Simulation summary

MoTaLiO6 in P21/c, No. 14 by DFT (r2SCAN) -> calculated energy band gap 2.6 eV